First-principles data

[r2SCAN+rVV10] Rb2In3Br9 in P-3m1, No. 164: magnetic moment = 0.00 μB per atom
[r2SCAN+U] Sr2CoSbO6 in C2/m, No. 12: magnetic moment = 0.00 μB per atom
[r²SCAN] K8Fe3S8 in C2, No. 5: atomic volume = 27.6 A^3/atom
[HSE] rock-salt RbF in Fm-3m: calculated smallest direct band-gap energy Eg,dir = 7.62 eV, density = 3.77 g cm⁻³, formation energy with respect to competing phases = -565 meV/atom [measured: band gap 10.0 eV (approximate value), density 3.74 g/cm³ (rock-salt)]
[r²SCAN] AgV2S4 in C2/m: density = 4.40 g cm⁻³, formation energy with respect to competing phases = 9 meV/atom, cohesive energy (E_coh) = 4.34 eV/atom, total DOS at the Fermi energy = 0.37 per eV per atom
[r2SCAN+D4] SbCl5 in P6_3/mmc, No. 194: density = 2.64 g cm⁻³, formation energy with respect to competing phases = 22 meV/atom
[r²SCAN] YPd2Be2 in I4/mmm, No. 139: magnetic moment = 0.00 μB per atom
[r²SCAN] Ag2CuZrF8 in P-1, No. 2: atomic volume = 14.1 A^3/atom
[r²SCAN] YPtZn2 in Pmmn: atomic volume = 18.5 A^3/atom
[r2SCAN+rVV10] Cs2PbTeO6 in Fm-3m, No. 225: atomic volume = 15.3 A^3/atom
[r²SCAN] Co3Se4O10Cl2 in C2/m, No. 12: atomic volume = 14.8 A^3/atom
[r²SCAN] SrRhSnF in P4/nmm: density = 6.53 g cm⁻³, formation energy with respect to competing phases = 56 meV/atom, cohesive energy (E_coh) = 4.80 eV/atom, total DOS at the Fermi energy = 0.14 per eV per atom